Computed values

## the reaction Ru(CO)4* → Ru(CO)3* + CO* on Ru(0001) precovered with 3.9 H per nm², 1.02 nm² cell
rev-vdW-DF2 results
remark: the search may have missed a lower arrangement of the layer; an earlier saddle may be higher
Ru-O distance in the transition state (breaking bond): 2.83 Å
magnitude of the transition state's imaginary frequency (rigid slab): 25 cm-1
net Bader charge on the adsorbate in the transition state: -0.75 e
zero-point correction to the forward barrier: 0.02 eV